Simulation summary

We ran r²SCAN+rVV10 on orthorhombic Na3AlTe3 (space group Cmce) and found that its net moment is 0.00 μB per atom. We ran G0W0 with spin-orbit coupling on tetragonal Zn4Be3H4Te5 (space group P-4) and found that its computed band gap is 3.20 eV. We ran DFT-r2SCAN on monoclinic In2Mo5O10 (space group C2/m) (no spin) and found that its energy of formation is -1.75 eV per atom. When the (010) surface of Cd5Zn(SH)S5Cl (space group Cmc21) is calculated with HSE06, as a correction to r²SCAN+rVV10, the ionisation energy by HSE06 is 7.49 eV and the electron affinity by HSE06 at the most stable face is 5.07 eV. We ran r²SCAN+U on tetragonal Ba2YCu3O6 (space group P4/mmm) and found that its net moment is 0.00 μB per atom. When monoclinic Ti9In3O2 (space group C2/m) is calculated with DFT-r2SCAN, the largest atomic moment is 0.71 μB, the magnetisation is 0.00 T and the size of the spin polarisation at Fermi level is 0.00 %. When trigonal Zr21Si6C6N22 (space group P-3m1) is calculated with DFT-r2SCAN, the volume is 11.7 Å³ per atom. When cubic CsH (caesium hydride) (space group Pm-3m) is calculated with G0W0 from r²SCAN, the computed band gap by G0W0 is 4.90 eV. Experimentally, CsH (Fm-3m) has a band gap of 4.4 eV (at zero pressure). We ran r²SCAN+rVV10 on monoclinic Bi3Mn2SbSeS7 (space group Cm) and found that its bulk modulus is 39 GPa. We ran DFT-HSE06 on BaTa2Se4 (space group Pbcm) and found that its computed band gap is 0.94 eV. When trigonal CaMgAl4C4 (space group P-3m1) is calculated with DFT-HSE06, the computed least direct gap is 2.60 eV. We ran r²SCAN+rVV10 on the (102) surface of tetragonal Cu3PTe4 (space group I-42m) and found that its work function is 5.19 eV.